Crystal	Space group	System	Theory	WF [eV]
Th<sub>2</sub>Ge	I4/mcm, tetragonal	(1 1 2) face	r2SCAN	3.13